Computed values

polar Pca2₁ phase of ZrO2 with 12.5 cat.% Al and compensating vacancies on 3.12% of O sites, film orientation (111), biaxial strain +2%, one Zr28Al4O62 SQS, switching path: uniform, via Pbcm, oxygen through the cation planes
functional: r2SCAN+rVV10
remark: not checked against measurements; the polar phase is strongly distorted
polarization switching barrier: 149.0 meV per formula unit
end-point energy difference of the switching path (final minus initial) at fixed dopant arrangement: 14.1 meV per formula unit
c-axis spontaneous polarization, half the polarization change on switching: 82.4 μC cm⁻²
out-of-plane spontaneous polarization: 46.4 μC cm⁻²

hydrogen interstitial (H_i) in amorphous Sn-Zn oxide with Sn:Zn = 1:1, average over samples
functional: r2SCAN + transition-state theory
remark: a learned potential made the glass; the activation energy is too high, to judge by measurements on In-Ga-Zn oxides
activation energy E_a for diffusion of the defect with charge +1 between 100 and 400 °C: 1.12 eV

monoclinic hafnium(IV) oxide in P21/c, Cu_i-Al_Hf complex, charge +3, spin 1/2, about C1 symmetry, nucleus: Al with 6 O at 1.85 to 2.18 Å and 1 Cu at 2.53 Å, part of the defect, 2.96 Å from the atom with the most spin
functional: PBEsol on HSE06 geometries
²⁷Al quadrupolar coupling constant: 5.22 MHz
net spin within the atom's Voronoi cell: -0.002 electrons

bond cleavage in adsorbed SiH2Br2 yielding SiH2Br* + Br* on the Mo/Si termination of tetragonal MoSi2(110)
functional: RPBE//rev-vdW-DF2
remark: it probably has a faster way to split; the saddle is mainly another motion than the bond's breaking
activation energy from the adsorbed reactant: 0.16 eV
transition-state energy relative to the gas-phase reactant: -0.71 eV

parallel bilayer of boron phosphide in Ab Bc stacking, stacking listed bottom to top, anions in uppercase
functional: HSE06 on r2SCAN+rVV10 geometries
remark: not checked against measurements
VBM relative to the vacuum level above (at 0.97 of the way from Γ to K): -5.337 eV
fraction of the VBM state localized on layer 1 from the bottom: 89 %
fraction of the VBM state localized on layer 2 from the bottom: 11 %
CB edge position (K point) vs. top vacuum level: -4.144 eV
contribution of layer 1 from the bottom to the conduction band minimum: 0.00 %
contribution of layer 2 from the bottom to the conduction band minimum: 100 %

elementary step Ru(CH2CHCHCH2)(CO)3* → Ru(CO)3* + CH2CHCHCH2* over Ru(0001) in the presence of 7.5 preadsorbed NH species per nm², in-plane cell area 1.59 nm²
functional: rev-vdW-DF2
remark: this method missed its lab check on clean surfaces' barriers; a ligand is bound by another atom than usual; the layer has a lower arrangement that the search missed; no saddle, and the path may rise further
proposed-path barrier height above the adsorbed initial state: 1.14 eV

ZrN in Fm-3m, in biaxial tension in (100), equal strains in the plane, free along its normal
functional: r2SCAN meta-GGA
length of the most stretched Zr–N bond at 0% biaxial strain: 2.293 Å
length of the most stretched Zr–N bond at 0.8% biaxial strain: 2.311 Å
length of the most stretched Zr–N bond at 2% biaxial strain: 2.339 Å
length of the most stretched Zr–N bond at 4% biaxial strain: 2.385 Å
length of the most stretched Zr–N bond at 6% biaxial strain: 2.431 Å
length of the most stretched Zr–N bond at 8% biaxial strain: 2.476 Å

hydroxylated anatase TiO2(001) with 4.7 terminal OH/nm², reaction O-Ti(OtBu)3* + H2O → O-Ti(OH)(OtBu)2* + tBuOH (co-reactant's ligand exchange; following O-H* + Ti(OtBu)4 → O-Ti(OtBu)3* + tBuOH; the grafted Ti is bonded to one O and one OH of the surface), A = 1.28 nm² per surface cell
functional: HSE06-D3(BJ)//r2SCAN+rVV10
remark: r2SCAN+rVV10 missed its lab check on barriers
barrier height referenced to the adsorbed state: 0.47 eV
transition-state energy relative to the separated reactants: -0.14 eV
reverse barrier from the adsorbed products: 0.02 eV

C in Fd-3m, N on C's site next to a vacancy of C, net spin 0 μB at charge +1 and 1 μB at charge 0
functional: HSE06 hybrid DFT
remark: may be a broken-symmetry spin state; such energies were too low in their lab check
vertical PL energy, conduction band electron captured by the defect at q = +1: 4.30 eV
vertical optical ionization energy, electron to the conduction band, initial charge state 0: 4.55 eV
vertical luminescence energy for valence-band hole capture, initial defect charge 0: 0.75 eV
vertical optical ionization energy, hole to the valence band, initial charge state +1: 0.99 eV

hydrated HF2⁻ cleaving the Si-Si bond of SiF3-SiH2CH3, a cluster model of C-doped Si, microsolvated by 3 extra waters, 1 mol/L etchant, associative route
functional: ωB97M-V/SMD//B3LYP-D4
remark: this method missed its lab check
electronic energy change from the separated reactants to the first transition state (forming the Si-F bond): -38.9 kJ mol⁻¹
E_el(INT1, adduct) − E_el(separated reactants): -73.2 kJ mol⁻¹
electronic energy of the second transition state relative to the separated reactants, Si-F forms and H transfer: -52.3 kJ mol⁻¹
electronic energy of the second reaction intermediate (adduct) measured from the reactants at infinite separation: -67.9 kJ mol⁻¹
electronic energy of the third transition state relative to the separated reactants (Si-Si breaks and 2 H transfers): 8.2 kJ/mol
electronic energy ΔE of the product complex referenced to the free reactants: -223.8 kJ mol⁻¹

bare zinc-blende ZnS(110), N atom (bonded to 2 H and C, and to Zn of the surface; donating an H bond to S) of intact adsorbed aniline, coverage 0.82 × 10¹⁴ cm⁻²
functional: HSE06 ΔSCF on r2SCAN+rVV10 geometries
remark: its lab check passed, but had no case like this
N 1s core-level binding energy (CLBE, from the surface's pre-adsorption vacuum level, aligned to one measured peak): 405.67 eV

OH- and H-passivated Ge(100)-2×1 (one of each per dimer, OH lining one side of the row and H the other), O atom (in HO4Ru; bonded to H and Ru; accepting an H bond from O) of reacted RuO4 (turned into HO4Ru (with H from the slab, on Ge)), coverage 0.78 × 10¹⁴ cm⁻²
functional: r2SCAN on r2SCAN+rVV10 geometries
remark: other products may be lower
O Bader charge (ground state): -1.11 e
Q_Bader of O (final state, incl. core-hole charge): -0.74 e
core-hole-induced increase in the adsorbate's Bader electron count (overestimates CT): 0.27

cubic gallium aluminum phosphide (GaAl3P4) in P-43m, Mn_Al, ordered phase of the alloy
functional: HSE06 hybrid DFT
remark: less sure for a partly filled d or f shell; this method missed its lab check
E(0/+1) - E_VBM: 0.18 eV
E_CBM - E(0/+1): 2.13 eV
E(-1/0) - E_VBM: 0.52 eV
E_CBM - E(-1/0): 1.79 eV

gaseous HfCl2(OH)2, name: dichlorodihydroxohafnium
functional: G0W0@ωB97X-D3(BJ)//ωB97X-D3(BJ)
remark: not checked against measurements
binding energy of occupied level 7, counted from the highest, with levels of like energy grouped: 13.1 eV
binding energy of occupied level 8, counted from the highest, with levels of like energy grouped: 13.3 eV
binding energy of occupied level 9, counted from the highest, with levels of like energy grouped: 17.6 eV
binding energy of occupied level 10, counted from the highest, with levels of like energy grouped: 18.0 eV
binding energy of occupied level 11, counted from the highest, with levels of like energy grouped: 24.3 eV
binding energy of occupied level 12, counted from the highest, with levels of like energy grouped: 31.0 eV

gaseous NbCl4(OtBu), name: (tert-butoxo)tetrachloroniobium
functional: r2SCAN-D4//ωB97X-D3(BJ)
remark: not checked against measurements; the ion is at best metastable
adiabatic IE: 9.22 eV

Ta4N3 in I4/mmm, In on N's site, vacancy-ordered rock-salt structure, the lowest of the inequivalent sites
functional: r2SCAN meta-GGA
q_Bader(In): -0.94 e
In magnetic moment: 0 μB
V_rel: 20.1 Å3
closest In-Ta contact: 2.50 Å
closest In-N contact: 3.11 Å

amorphous In-Ga-Zn-O (In:Ga:Zn = 1:4:1), Ga atom (bonded to 4 O at 1.82 to 1.90 Å) (the lower in coupling of 2 such), defect-free, melt-quenched sample 7
functional: LAK on r2SCAN geometries
remark: such values missed their lab check; a learned potential made the glass
⁷¹Ga quadrupolar coupling constant C_Q: -11.5 MHz

regular Si-N bond near the interface of nitrided SiO2 on the polar faces of 4H-SiC, 0.3 Å into the amorphous SiO2 from interface 1, the Si face, (0001), of 4H-SiC against nitrided SiO2, total charge 0, reaction: Si-N + NH3 → Si-NH2 + H-N
functional: HSE06 hybrid DFT
remark: one path at one site in one model; more than one step, with one saddle converged; not checked against measurements
activation energy of the forward reaction: 3.11 eV
E_TS − E_FS: 0.84 eV

interstitially incorporated Co in amorphous GeS2, average of the lowest-energy sites of the cells
functional: HSE06 on r2SCAN geometries
remark: not checked against measurements; a learned potential made the glass; the guest binds to a flaw of the glass in some cells; charge or spin leaves the guest in some cells; an electronic state is unsure; inside a band
E(+2/+3) - E_VBM: -0.64 eV

single Ge interstitial in silicon-rich amorphous SiN:H with 13% H content, average of the lowest-energy sites of the cells
functional: DD-PBE0 on r2SCAN geometries
remark: not checked against measurements; the glass is a bond-switching model; a charge between them is left out, as it didn't stay on the guest
E(+2/+4) - E_VBM: 0.10 eV

Pt(CH3)(cod)* → Pt(CH3)* + cod* over the Pt(111) slab, cod: 1,5-cyclooctadiene
functional: harmonic transition-state theory on rev-vdW-DF2
remark: this method missed its lab check on barriers
log10 of the forward rate constant in s⁻¹ at 200 °C: 7.0
log10 of the forward rate constant in s⁻¹ at 300 °C: 8.1
log10 of the forward rate constant in s⁻¹ at 400 °C: 9.0
log10 k_b (s⁻¹ per site, unit coverages) at 300 °C: 7.7

unsupported (011) nanosheet comprising 8 cationic layers of orthorhombic Pca21-ZrO2, polar c axis, coverage of 3 HCl per 38 Å² on each face
functional: r2SCAN+rVV10
remark: not checked against measurements; it may have no barrier to the lower form; only metastable
avg. Cl bond length (Cl CN = 3, negative polar face): 2.77 Å
Bader charge averaged over Cl atoms bound to 3 cations on the face with negative polarization charge: -0.69 e

amorphous ternary oxide containing indium and gallium in a mole ratio of 1 to 2, O atom (bonded to 1 In and 2 Ga; 2.97 Å from the defect) at interstitial H (charge -1; as a hydroxyl; nearest metals Ga at 2.4 Å, Ga at 2.5 Å, Ga at 2.8 Å, In at 2.9 Å and In at 3.2 Å)
functional: r2SCAN meta-GGA
remark: not checked against measurements; a learned potential made the glass; metals trap two of the electrons, and in HSE06 such forms are almost never as stable as charge +1; includes a lasting rearrangement of the glass; without the cell's charged background, about 0.2 eV higher per unit of positive charge; with the core hole its sign may differ
initial-state contribution to the O 1s binding energy shift from the average over O atoms in the defect-free film: 0.12 eV
O 1s binding energy shift in the initial-state approximation, relative to the same atom without the defect: 0.01 eV

the reaction Cu(s) + CH3CH2I(g) → CuI(s) + 3/4 C(s) + 5/4 CH4(g)
functional: RPBE//rev-vdW-DF2
remark: not checked against measurements
reaction energy from total electronic energies: -0.77 eV
reaction Gibbs energy at 200 °C with all gaseous species at partial pressures of 1 bar: -0.87 eV
reaction Gibbs energy at 300 °C with all gaseous species at partial pressures of 1 bar: -0.88 eV
reaction Gibbs energy at 400 °C with all gaseous species at partial pressures of 1 bar: -0.89 eV